r2SCAN+rVV10 gives intermetallic Sc$_2$Rh$_4$ZnSn (R-3m, rhombohedral) a volume of 15.4 Å^3/atom.